Calculated properties

Crystal	Space group	System	Method	Remark	Result
Cs$_2$PoCl$_2$Br$_4$	#139	sulfur replacing bromine, 1 in 16	mTASK	-	net spin magnetic moment per cell 1.008 μ_B; largest on-site spin moment 0.577 μ_B
Al$_2$ScYN$_4$	#10	titanium replacing scandium, 1 in 4	DFT (r2SCAN)	-	lattice parameter a 5.335 Å; b-axis lattice constant 3.110 Å; unit-cell edge length c 5.373 Å; ⟨d$_{NN}$⟩ (dopant site, 6-fold coordination) 2.180 Å; relative change in volume per atom -1.261 %
Fe5Co7	P3m1	-	DFT (r2SCAN)	doubtful: it includes the strain energy of another functional's geometry	ΔH$_f$ 0.2 eV atom⁻¹
(010) AuLaSrSTe$_2$ surface	#63	21.6 Å film	HISS+SOC	-	computed E$_{gap}$ 1.4 eV
ZrV4Ru5	P4/mmm	neutral Zr vacancy, 40-atom cell, from the pure elements	PET-MAD-S 1.6 (machine-learned potential)	-	formation enthalpy 2.8 eV
Re$_2$Mo$_3$S$_7$Te$_3$	#8	-	r²SCAN+D3(BJ)	-	ΔH$_f$ -0.6 eV atom⁻¹
(110) NbK$_3$Se$_2$Te$_2$ surface	#42	8.1 Å film	PET-OMat-S (machine-learned potential)	-	surface energy per unit area 0.1 J/m2
BiScO$_4$	#65	-	SCAN	-	V/N 13 Å3/atom